Calculated properties

With DFT-PBEsol, we obtain for the (110) face of intermetallic Cu₃Zn in Pmmm (thickness t = 6.3 Å) a work function of 4.8 eV. Calculations on intermetallic FePt₄Ni₃ in P4̄m2 with EAM (force field) yield a volume of 13 Å³ per atom. With DFT (LDA), we obtain for a nanosheet of 2H-S₂Sn (2-layer) an ionization potential of 6.9 eV. Experimentally, S2Sn (P-3m1) has an ionisation energy of 6.44 eV (single crystal, 300 K, slight surface contamination, possible band bending, XPS). With AM05, we obtain for the (101) face of BaMn₂As₂ (barium manganese arsenide) in I4/mmm (thickness t = 3.7 Å) (remark: not the ground state; doubtful: it includes the strain energy of another functional's geometry) a surface energy of 1.1 J/m². With PBE+D3(BJ), we obtain for Re_{Mo}⁰ (site 1 of 2) in WMo₂ReSe₈ (tungsten molybdenum rhenium selenide) in Pmm2 (24 atoms/cell) a mean outward shift of the defect site's first shell of neighbours of -0.004 Å and a largest shift of a host atom of 0.021 Å. With DFT-r2SCAN, we obtain for the (100) surface of SnGeO4 in I-4m2 (7.8 Å film) a surface energy of 1.0 J/m². Calculations on ordered K₀.₅Rb₀.₅H in P4/mmm with DFT-PBEsol yield a highest zone-centre vibration of the computed cell of 636.0 cm⁻¹ and an energy of mixing from RbH and KH in the Fm-3m structure of 8.121 meV/atom. With GLLB-SC, we obtain for MgZn₂Se₃ (magnesium zinc selenide) in P3m1 a calculated widest gap near the Fermi level of 2.718 eV and a calculated gap between filled and empty levels of 2.718 eV. With SCAN, we obtain for the (100) face of AsGa₃P₂ in I4̄m2 (thickness t = 5.8 Å) (remark: doubtful: it includes the strain energy of another functional's geometry) a surface energy of 0.9 J/m². Calculations on Li₄Ta₃NbO₁₂ (lithium tantalum niobium oxide) in R3 with SevenNet-l3i5+D3(BJ) (machine-learned potential) yield a bulk modulus of 122 GPa. Calculations on PtRhCo4Ni2Al8 in I4/mmm with LAK (remark: doubtful: it includes the strain energy of another functional's geometry) yield a formation energy of -0.7 eV per atom. Calculations on the (112̄0) face of NOScV in R3m (thickness t = 7.5 Å) with DFT-PBEsol (remark: doubtful) yield a surface energy of 2.3 J/m². With DFT-r2SCAN, we obtain for CaBi₂O₆ (calcium bismuth oxide) in Pmn2₁ a lattice constant a of 8.013 Å, a lattice constant b of 5.808 Å, a lattice constant c of 5.559 Å, a density of 7.111 g/cm³, a mean distance to the nearest neighbour of 2.117 Å and a mean distance from Ca to its 6 nearest neighbours of 2.389 Å. With MACE-MPA-0 (machine-learned potential), we obtain for a neutral Al-on-In antisite (site 2 of 4) in InAlN2 in P3m1 (48-atom cell, from the pure elements) a formation energy of -3.4 eV. With PBE+D4, we obtain for Al₂AsInSb₂ in Cm a mean electron effective mass of 0.06 electron masses. Calculations on the (100) face of alpha-Bi₂O₃ (thickness t = 10.8 Å) with SevenNet-l3i5 (machine-learned potential) yield a surface energy of 0.4 J/m².